La2Lu2N3F3 in Pm / GGA-PBEsol / mean electron effective mass 0.73 electron masses
argutite (germanium dioxide), under biaxial strain of -1% in the (001) plane / PBE+D3(BJ)-ATM (remark: without LO-TO splitting) / highest zone-center phonon frequency 823 cm⁻¹ [expt.: unstrained GeO2 (rutile, P42/mnm): highest zone-centre phonon = 870 cm⁻¹ (B2g Raman)]